Simulation summary

Pb7S3Se4 (#12), neutral S-site vacancy (site 2 of 2), 42-atom simulation cell, with respect to the elemental phases; DFT-PBEsol; defect formation enthalpy ΔH_f 2.16 eV
ordered WReS0.5Se3.5 (#1), neutral F interstitial, 24-atom simulation cell, with respect to the elemental phases; DFT (LDA) (remark: doubtful: it includes the strain energy of another functional's geometry); defect formation enthalpy ΔH_f -2.41 eV
Zr6FeBi2 (#157), neutral antisite Zr on the Bi sublattice, 27-atom simulation cell, with respect to the elemental phases; r2SCAN+SOC (remark: doubtful: it includes the strain energy of another functional's geometry); defect formation enthalpy ΔH_f 2.04 eV
TiHfCN (#123), neutral native C interstitial, 32-atom simulation cell, with respect to the elemental phases; MACE-MPA-0 (machine-learned potential) (remark: doubtful); defect formation enthalpy ΔH_f 3.77 eV
SrAu3Sn2 (#2), neutral Au-site vacancy (12-fold site), 24-atom simulation cell, with respect to the elemental phases; DFT-PBEsol; defect formation enthalpy ΔH_f 0.36 eV
La3ZnO6 (#36), neutral La-site vacancy (site 1 of 2), 40-atom simulation cell, with respect to the elemental phases; SevenNet-0 (machine-learned potential); defect formation enthalpy ΔH_f 12.39 eV
Ba3NbFe2O9 (#164), neutral Ba-site vacancy (site 1 of 2), 30-atom simulation cell, with respect to the elemental phases; DFT-PBEsol; defect formation enthalpy ΔH_f 7.39 eV
Mg2NiAu4 (#139), neutral antisite Ni on the Au sublattice, 28-atom simulation cell, with respect to the elemental phases; PET-OMat-S (machine-learned potential); defect formation enthalpy ΔH_f 0.76 eV
Sb2SeTe2 (#62), neutral antisite Sb on the Se sublattice, 40-atom simulation cell, with respect to the elemental phases; PET-OMat-S (machine-learned potential) (remark: doubtful: it relaxed to a cell whose proportions differ from the given one's by over 8%); defect formation enthalpy ΔH_f 1.18 eV
Mo3InS3 (#176), neutral antisite Mo on the In sublattice, 28-atom simulation cell, with respect to the elemental phases; DFT (r2SCAN); defect formation enthalpy ΔH_f 2.90 eV
IrPdSi (#216), neutral Pd-site vacancy, 48-atom simulation cell, with respect to the elemental phases; MACE-MPA-0 (machine-learned potential); defect formation enthalpy ΔH_f 1.80 eV
Mo7Ni (#229), neutral Mo-site vacancy (next to 8 Mo), Mo-rich limit, 32-atom supercell; DFT (r2SCAN); defect formation enthalpy ΔH_f 2.93 eV
Ti2TaMoS8 (Imm2), neutral S vacancy (site 1 of 4), 24-atom cell, from the pure elements; MACE-MPA-0 (machine-learned potential) (remark: doubtful: it includes the strain energy of another functional's geometry); defect formation enthalpy ΔH_f 2.63 eV
Al7P2As3Sb2 (R3m), neutral As vacancy (site 3 of 3), 56-atom cell, from the pure elements; optB86b-vdW (remark: doubtful: it includes the strain energy of another functional's geometry); defect formation enthalpy ΔH_f 3.74 eV
ordered In0.5GaAl0.5S3 (#15), neutral S-site vacancy (next to 1 Al, 1 Ga and 1 In), 40-atom simulation cell, with respect to the elemental phases; PET-OMat-S+D3(BJ) (machine-learned potential); defect formation enthalpy ΔH_f 2.17 eV
Pd3NiSb8 (#148), neutral C interstitial, 24-atom simulation cell, with respect to the elemental phases; TM (remark: doubtful: it includes the strain energy of another functional's geometry); defect formation enthalpy ΔH_f 3.37 eV
RuTlOCl4, neutral Ru-site vacancy in a sheet, 28-atom simulation cell, with respect to the elemental phases; SevenNet-l3i5 (machine-learned potential); defect formation enthalpy ΔH_f 5.10 eV
Ca3HfPd4 (#123), neutral Pd-site vacancy (8-fold site), 32-atom simulation cell, with respect to the elemental phases; LAK (remark: doubtful: it includes the strain energy of another functional's geometry); defect formation enthalpy ΔH_f 1.20 eV
Hf7TiC8 (C2/m), neutral Ti-on-Hf antisite (site 1 of 4), 32-atom cell, from the pure elements; r2SCAN-L (remark: doubtful: it includes the strain energy of another functional's geometry); defect formation enthalpy ΔH_f 0.52 eV
Pb7SnS6Se2 (P-1), neutral O interstitial, 32-atom cell, from the pure elements; DFT (r2SCAN); defect formation enthalpy ΔH_f -0.31 eV
ZrNbGe2Sb2 (#99), neutral Zr-site vacancy, 24-atom simulation cell, with respect to the elemental phases; OFR2 (remark: doubtful: it includes the strain energy of another functional's geometry); defect formation enthalpy ΔH_f 3.93 eV
Co2PtNi (#123), neutral Co-site vacancy, 32-atom simulation cell, with respect to the elemental phases; GAM (remark: doubtful: it includes the strain energy of another functional's geometry); defect formation enthalpy ΔH_f 1.90 eV
RhPdCuAl (F-43m), neutral Cu-on-Rh antisite, 32-atom cell, from the pure elements; PET-MAD-S 1.6 (machine-learned potential); defect formation enthalpy ΔH_f 0.76 eV
Sc6PtBi2 (#157), neutral native Pt interstitial, 27-atom simulation cell, with respect to the elemental phases; optB88-vdW (remark: doubtful: it includes the strain energy of another functional's geometry); defect formation enthalpy ΔH_f -0.83 eV
Hf3Fe2In (#123), neutral native Hf interstitial, 24-atom simulation cell, with respect to the elemental phases; DFT (LDA) (remark: doubtful: it includes the strain energy of another functional's geometry); defect formation enthalpy ΔH_f 5.71 eV
Pd9Cu2Bi (#123), neutral Pd-site vacancy (site 3 of 4), 24-atom simulation cell, with respect to the elemental phases; rev-vdW-DF2 (remark: doubtful: it includes the strain energy of another functional's geometry); defect formation enthalpy ΔH_f 1.20 eV
2H-tungsten disulfide (#194), neutral native S interstitial, W-rich limit, 24-atom supercell; rev-vdW-DF2 (remark: doubtful: the cells may differ in a second way, such as a distortion that only some of them made, so their differences needn't come from the stated change); defect formation enthalpy ΔH_f 4.28 eV
Zr2Ta3WC6 (#164), neutral antisite W on the Zr sublattice, 36-atom simulation cell, with respect to the elemental phases; BEEF-vdW (remark: doubtful: it includes the strain energy of another functional's geometry); defect formation enthalpy ΔH_f 2.34 eV
V5W11 (#123), neutral W-site vacancy (site 3 of 4), W-rich limit, 32-atom supercell; DFT-PBEsol; defect formation enthalpy ΔH_f 4.37 eV
ordered Ta1.5Nb0.5CN (#156), neutral N-site vacancy (next to 4 Ta), 32-atom simulation cell, with respect to the elemental phases; DFT-PBEsol; defect formation enthalpy ΔH_f 2.41 eV
Sr6IrRh (#38), neutral Sr-site vacancy (site 3 of 4), 24-atom simulation cell, with respect to the elemental phases; hybrid DFT (HSE06) (remark: doubtful: it includes the strain energy of another functional's geometry); defect formation enthalpy ΔH_f 1.23 eV
Zn2SnSe4 (#111), neutral native Sn interstitial, 28-atom simulation cell, with respect to the elemental phases; MACE-MPA-0 (machine-learned potential); defect formation enthalpy ΔH_f 1.49 eV